compound	case	theory	remark	E_el(reactant complex) − E_el(separated reactants) [kJ/mol]	electronic energy change from the isolated reactants to the first TS (silicon–fluorine bond formation and hydrogen transfer) [kJ/mol]	first-intermediate (adduct) electronic energy relative to the free reactants [kJ/mol]	electronic energy of the transition state involving 2 hydrogen transfers (TS2) referenced to the infinitely separated reactants [kJ/mol]	ΔE_elec of INT2 (adduct) vs. separated reactants [kJ/mol]	TS3 electronic energy (Si-O bond breaks, vs. free reactants) [kJ/mol]
Si–O bond cleavage in Si(OSiH3)2F-OSiH3 (SiO2 cluster model) by two HF molecules in aqueous solution	with 3 extra water molecules treated explicitly, 1 mol L⁻¹ preassembled etchant, via an associative pathway	ωB97M-V/SMD//B3LYP-D4	this method missed its lab check	-28.7	-20.1	-39.9	-18.7	-26.6	-20.4